{"formula": "ZnTa3S6", "sg": "P21/m", "case": "(001) surface", "xc": "DFT (PBEsol)", "work function [eV]": 4.34}
{"formula": "GaZn3NaS5", "sg": "P212121", "xc": "r2SCAN+rVV10", "bulk modulus [GPa]": 61}